Simulation summary

crystal	symmetry	case	functional	remark	result
InGaZnO4	P2/m	Sn on In's site next to a vacancy of Zn, Ga and Zn ordered in rows, charge 0, spin 1/2, on the In site with 6 O at a mean 2.19 Å, about C1 symmetry, nucleus: Ga with 5 O at 1.86 to 2.17 Å, 1.89 Å from the atom with the most spin	r2SCAN on HSE06 geometries	this charge is never the stable one	⁶⁹Ga quadrupolar coupling constant C_Q -13.3 MHz; net unpaired spin inside the atomic Voronoi polyhedron -0.010 electrons
otherwise bromine-terminated Si(001) 2x1 surface	-	reaction AsH3(g) → AsH2* + H* (dissociative adsorption) at the two atoms of one dimer (bare Si and bare Si), 2.36 nm² surface cell	HSE06-D3(BJ)//r2SCAN+rVV10 with a ωB97M-V cluster correction	not checked against measurements	binding energy before reaction (negative if bound) -1.26 eV; overall reaction energy, from the separated reactants to the product -2.71 eV
6.25 cat% Sr-doped polar orthorhombic ZrO2 (Pca21) with charge-compensating vacancies on 3.12% of the oxygen sites and dopants sequentially filling neighboring cation layers perpendicular to the c axis	-	zero stress, Zr30Sr2O62 supercell, homogeneous switching with the polar and spacer layers exchanging roles	DFT-LDA	not checked against measurements	polarization switching barrier 66.4 meV per formula unit; reaction energy of polarization switching, E_final − E_initial, without dopant rearrangement 55.5 meV per formula unit; spontaneous polarization P_s (half the switched charge along c) 46.5 μC/cm²
non-crystalline SiO2 with 4.1 surface OH groups per square nanometer	-	reaction OH* + Hhfac → hfac* + H2O (Hhfac = hexafluoroacetylacetone (enol)), 1.45 nm² supercell	r2SCAN+rVV10	not checked against measurements; one patch of a glass that a learned potential made; the slab has a lower form	E(adsorbed products) − E(separated reactants) -0.39 eV; ΔE_r for non-interacting reactants going to non-interacting products 0.00 eV; energy of desorption of the volatile product 0.39 eV
O(2×2)/Ru(0001) surface with hcp-site O at 1/4 ML coverage	-	surface Ru atom (bonded to O and 9 Ru, and to C of the adsorbate; 1.1 Å below the adsorbate-free surface's top heavy atom) beside intact adsorbed COS, θ = 0.99 nm⁻²	r2SCAN ΔSCF on r2SCAN+rVV10 geometries	its lab check passed, but had no case like this; partly dissociated, with a bond stretched by over 18%; at best metastable, as a reacted form is lower	Ru 3d5/2 core-level binding energy relative to E_F (calibrated against one experimental peak) 280.06 eV; XPS chemical shift of Ru 3d5/2 from the substrate component 0.07 eV; Ru 3d5/2 CLS in the initial-state approximation, relative to the substrate peak 0.09 eV; final-state contribution to the Ru 3d5/2 core-level shift relative to the substrate peak -0.02 eV
non-crystalline HfO2 with 6.7 surface OH groups per square nanometer	-	reaction [C4H10O3P]H* + Hf(NMe2)4 → [C4H10O3P]Hf(NMe2)3* + HNMe2 (Hf(NMe2)4 = tetrakis(dimethylamido)hafnium) at a full inhibitor layer of butylphosphonic acid (bound by BuPO3H2 + OH* → PC4H10O3* + H2O; 3.3 per nm²), 1.19 nm² periodic slab, gas held at 10 Pa	transition-state theory on HSE06-D3(BJ)//r2SCAN+rVV10	not checked against measurements; from a constrained structure, not a true saddle; one patch of a glass that a learned potential made; the separated products may be too high; the top may be a constrained point on the way into the layer; with estimated vibrations	log10 of the net turnover frequency in s⁻¹ at 150 °C, neglecting competing reactions -4.2; log10 of the net turnover frequency in s⁻¹ at 250 °C, neglecting competing reactions -4.9; log10 of the net turnover frequency in s⁻¹ at 350 °C, neglecting competing reactions -5.4
bare Mo(110)	-	reaction MoO2Cl2 → MoO2Cl* + Cl* at a full inhibitor layer of trimethoxy(phenyl)silane (bound by SiPh(OMe)3 → SiC9H13O3* + ½ H2; 1.3 per nm²), 1.54 nm² cell	r2SCAN+rVV10	an unconfirmed saddle	shorter forming-or-breaking Mo-Cl distance at the TS 2.54 angstrom; reacting Mo-Cl distance at the transition state (longer of two) 2.81 angstrom
aqueous reaction H11N5Si3 (SMILES N[Si]1(N)N[SiH2]N[SiH2]N1) + H2O → Si(OH)(NH2)2(NHSiH2NHSiH2NH2)	-	solutes in molecular (undissociated) form, 1 M in pure water, implicit solvation only	ωB97M-V/SMD//B3LYP-D4	checked against only a few measurements	ΔG_rxn at 25 °C -29.6 kJ mol⁻¹; electronic energy of reaction -65.0 kJ mol⁻¹